First-principles data

- monoclinic La3Li2Ga2 [#12], at the lattice parameters of La3Cu2Ga2: HSE06 hybrid DFT calculated E_g 0.0 eV
- tetragonal Ti2FePtCo2Al2 [#115]: DFT (PBEsol) electronic density of states near the Fermi level (within about 0.2 eV) 0.506 states/eV per atom, spin polarisation of the electronic states near the Fermi level 32.59 %, highest spin magnetic moment among all atomic sites 0.834 μB
- orthorhombic Hf3Zr2In3 [#71], at the lattice parameters of Hf3Ti2In3: r2SCAN meta-GGA electronic density of states near the Fermi level (within about 0.2 eV) 0.679 states/eV per atom, G_VRH 55.85 GPa, aggregate Young's modulus Y (VRH) 147.9 GPa, Hill-averaged Poisson ratio 0.324, aggregate compressional wave velocity V_P 4.457 km/s, polycrystalline transverse sound velocity 2.273 km/s
- Sc2Zn [I4/mmm]: LAK electronic density of states near the Fermi level (within about 0.2 eV) 1.149 states/eV per atom, ⟨v_F⟩ 2.110 10⁵ m/s